potassium arsenide (KAs) (P2₁2₁2₁, no. 19), (100)-oriented surface / r2SCAN / E_surf 0.26 J m⁻²
Gd₇HfV₇SiO₃₂(110) slab (Fmm2, no. 42) / r2SCAN / E_surf 2.26 J m⁻²
natisite-type Na₂TiGeO₅(101) slab / r2SCAN / E_surf 0.72 J m⁻²
hafnium antimonide (HfSb₂) (I4/mcm, no. 140), (211)-oriented surface / r²SCAN+rVV10 / E_surf 1.22 J m⁻²
KGd(CO₃)₂(101̄4) slab (R3̄, no. 148) / r2SCAN / E_surf 0.38 J m⁻²
ordered Mg₀.₅Cd₀.₅Se(100) slab (P4̄m2, no. 115) / r2SCAN / E_surf 0.45 J m⁻²
AlPoI(111) slab (P2₁/c, no. 14) / r²SCAN+rVV10 / E_surf 0.23 J m⁻²
titanium tantalum tin oxide (Ti₆TaSnO) (Pmn2₁, no. 31), (101)-oriented surface / r2SCAN / E_surf 1.93 J m⁻²
barium zinc tantalum oxide (Ba₃ZnTa₂O₉) (P3̄m1, no. 164), (101̄2)-oriented surface / r2SCAN / E_surf 0.98 J m⁻²
Hf₄ZnGa₁₁ intermetallic (P4mm, no. 99), (112)-oriented surface / r2SCAN / E_surf 1.36 J m⁻²
Zn2AlPN4 (I-4), (103) surface / r2SCAN (remark: may be polar) / E_surf 2.68 J m⁻²
Y6Hf12Ga4N9 (P-1), (010) surface / r2SCAN / E_surf 2.04 J m⁻²
scandium platinum germanide (ScPt₅Ge) (P4/mmm, no. 123), (001)-oriented surface / r2SCAN / E_surf 1.16 J m⁻²
barium lanthanum oxide (BaLa₂O₄) (P2₁/m, no. 11), (101)-oriented surface / r2SCAN / E_surf 0.50 J m⁻²
zirconium platinum germanide (ZrPtGe) (P6̄2m, no. 189), (112̄1)-oriented surface / r2SCAN / E_surf 1.49 J m⁻²
OsTeSe(100) slab (P2₁3, no. 198) / r2SCAN / E_surf 1.12 J m⁻²
magnesium vanadium oxide (Mg₃V₂O₈) (Cmce, no. 64), (130)-oriented surface / r²SCAN+rVV10 / E_surf 1.14 J m⁻²
Nb3Si5As (C2), (112) surface / r²SCAN+rVV10 / E_surf 2.04 J m⁻²
Hg₁₀TiGe₄Te₂₀(001) slab (I4̄, no. 82) / r²SCAN+rVV10 / E_surf 0.34 J m⁻²
RaBa3O4 (Pm-3m), (100) surface / r2SCAN / E_surf 0.37 J m⁻²
lutetium scandium oxide (Lu₂Sc₃O₇) (C2/m, no. 12), (101)-oriented surface / r2SCAN / E_surf 1.37 J m⁻²
scandium titanium germanide (Sc₄TiGe₃) (P3̄1m, no. 162), (101̄0)-oriented surface / r2SCAN / E_surf 1.55 J m⁻²
calcium lanthanum iron arsenide (Ca₃LaFe₈As₈) (C2/m, no. 12), (101̄)-oriented surface / r2SCAN / E_surf 0.83 J m⁻²
Fe₃Ga₂ intermetallic (P4/mmm, no. 123), (001)-oriented surface / r2SCAN / E_surf 1.89 J m⁻²